First-principles data

formula; case; functional; remark; activation barrier [eV]; reverse barrier [eV]
Si(001) 2×1 surface with the first layer replaced by Ge, without co-adsorbates; "reaction SiCl2* → SiCl* + Cl* (decomposition of an adsorbed fragment; the group's Cl moves to a surface Ge atom that is two bonds from its site) bridging the two atoms of one dimer (Ge and Ge), slab model with a 2.36 nm² lateral cell"; r²SCAN+rVV10; this method missed its lab check on barriers; 0.90; 0.46